Formula  Space group  Theory  Result
ilmenite-type MnGeO<sub>3</sub>  R-3  r2SCAN+U, with HSE06's ε∞  maximum zone-center phonon frequency with LO-TO splitting 711 1/cm; static birefringence 0.334
Mg<sub>3</sub>NiO<sub>4</sub>  Pm-3m  r2SCAN, with HSE06's ε∞  maximum zone-center phonon frequency with LO-TO splitting 687 1/cm
double perovskite Ba<sub>2</sub>NiWO<sub>6</sub>  -  r2SCAN+U, with HSE06's ε∞  maximum zone-center phonon frequency with LO-TO splitting 814 1/cm
BiMnVO<sub>5</sub>  P-1  r2SCAN+U, with HSE06's ε∞  maximum zone-center phonon frequency with LO-TO splitting 913 1/cm; static birefringence 1.75
Rb3PtO4  I4/mmm  r2SCAN, with HSE06's ε∞  maximum zone-center phonon frequency with LO-TO splitting 695 1/cm
Ni<sub>2</sub>GeO<sub>4</sub>  Fd-3m  r2SCAN+U, with HSE06's ε∞  maximum zone-center phonon frequency with LO-TO splitting 768 1/cm
alpha-NiMoO<sub>4</sub>  -  r2SCAN+U, with HSE06's ε∞  maximum zone-center phonon frequency with LO-TO splitting 1024 1/cm; greatest of the three principal refractive indices 2.15
sarcopside Fe<sub>3</sub>(PO<sub>4</sub>)<sub>2</sub>  P2<sub>1</sub>/c  r2SCAN+U, with HSE06's ε∞  maximum zone-center phonon frequency with LO-TO splitting 1148 1/cm; inverse effective dielectric constant (1/ε<sub>∞</sub> − 1/ε_0) 0.194
Gd<sub>3</sub>GaO<sub>6</sub>  Cmc2<sub>1</sub>  r2SCAN, with HSE06's ε∞  maximum zone-center phonon frequency with LO-TO splitting 679 1/cm; width of the negative-permittivity region between 770 and 1250 cm⁻¹ 0 1/cm
BaSr<sub>2</sub>Y<sub>2</sub>Cu<sub>2</sub>PtO<sub>10</sub>  Cm  r2SCAN+U, with HSE06's ε∞  maximum zone-center phonon frequency with LO-TO splitting 696 1/cm; static birefringence 1.12
CrP<sub>3</sub>O<sub>9</sub>  Cc  r2SCAN+U, with HSE06's ε∞  maximum zone-center phonon frequency with LO-TO splitting 1336 1/cm
wolframite-type MnMoO<sub>4</sub>  -  r2SCAN+U+rVV10, with HSE06's ε∞  maximum zone-center phonon frequency with LO-TO splitting 872 1/cm; static birefringence 1.123
Mg3MnS4  P-43m  r2SCAN, with HSE06's ε∞  maximum zone-center phonon frequency with LO-TO splitting 420 1/cm